DFT results

PBEsol gives a Li substitutional on Ti (Li$_{\mathrm{Ti}}$) in Al$_2$Ti (I4$_1$/amd, no. 141) (site fraction 1/8) a substitution energy E$_{sub}$ of 1.16 eV.

BEEF-vdW predicts that an As substitutional on N (As$_{\mathrm{N}}$) (site 1 of 4) in Sc$_5$Y$_3$N$_8$ (C2/m, no. 12) (site fraction 1/16) (remark: doubtful: it includes the strain energy of another functional's geometry) has a substitution energy E$_{sub}$ of 3.70 eV.

rVV10 predicts that a Te substitutional on Se (Te$_{\mathrm{Se}}$) in Sn$_2$HfSe$_6$ (R$\bar{3}$, no. 148) (site fraction 1/24) has a substitution energy E$_{sub}$ of 0.40 eV.

LDA predicts that an Au substitutional on Ru (Au$_{\mathrm{Ru}}$) in Al$_5$RuSc (P4/mmm, no. 123) (site fraction 1/4) (remark: doubtful: it includes the strain energy of another functional's geometry) has a substitution energy E$_{sub}$ of 0.57 eV.